## tetragonal AgAl4Cu (space group No. 124)
PET-MAD-S 1.6 (machine-learned potential) results
remark: without LO-TO splitting
highest-frequency Γ mode without LO–TO splitting: 320 cm^-1

## CGe2Pb5 (space group I-42m)
HLE17 results
mean density of states in a window of roughly ±0.4 eV centred on E_F: 0.289 states/eV per atom

## CaCu2SiS4 (space group I-42m), +1.6% uniaxial strain along [100]
r2SCAN results
lowest zone-centre optic mode frequency (negative when imaginary): 68.38 cm^-1
average electronic part of the relative permittivity: 6.173
zero-frequency electronic refractive index (directional average): 2.485

## TiRhAs (space group F-43m)
PBEsol results
electron band mass: 0.59 m_e

## La2YCd (space group P4/mmm)
r2SCAN results
ρ_calc: 6.339 g/cc
mean nearest-neighbour distance: 3.498 Å
lattice parameter a: 4.947 Å
cell parameter along the c axis: 5.128 Å
average Cd-site bond length (12 nearest neighbors): 3.541 Å

## TaWZr2C4 (space group P2/m)
OFR2 results
mean density of states in a window of roughly ±0.2 eV centred on E_F: 0.304 states/eV per atom

## rhombohedral Au3BiH3La3PSb (space group No. 146)
HSEsol results
bulk modulus: 83 GPa

## monoclinic Ag3Al2GaO6 (space group No. 12)
MACE-MPA-0 (machine-learned potential) results
transverse wave speed c_T in a polycrystalline solid: 3.177 km s⁻¹
θ_D from the mean sound velocity: 464.3 K

## orthorhombic Ti (space group No. 70)
vdW-DF-cx results
mean density of states in a window of roughly ±0.2 eV centred on E_F: 2.083 states/eV per atom
mean Fermi velocity ⟨v_F⟩: 2.320 10⁵ m/s

## orthorhombic Si3Sn (space group No. 44), -1.6% axial strain in the [001] direction
CHGNet 0.3.0 (machine-learned potential) results
volume: 24 Å³ per atom

## trigonal AgH6InRu (space group No. 149)
PBEsol results
remark: without LO-TO splitting
highest-frequency Γ mode without LO–TO splitting: 1817 cm^-1

## monoclinic Ca2F8Si (space group No. 12)
PBEsol results
lowest zone-centre optic mode frequency (negative when imaginary): 98.40 cm^-1
average electronic part of the relative permittivity: 2.184
zero-frequency electronic refractive index (directional average): 1.478